[DD-r²SCANH with spin-orbit coupling] PbCdC2O6 (R-3, no. 148): excess of the least direct gap over the band gap by DD-r2SCANH = 0.15 eV